α-cristobalite SiO2(101) with 4.9 Q3 silanols (single Si-OH) per nm², reaction O-SiH2I* + OH → O-SiH2(OH)* + I (ligand's substitution by a radical; following O-H* + SiH2I2 → O-SiH2I* + HI; the grafted Si is bonded to one O of the surface), in-plane supercell area 1.63 nm² by r²SCAN+rVV10 => Si–O distance for the bond formed in the reaction, in the product 1.66 Å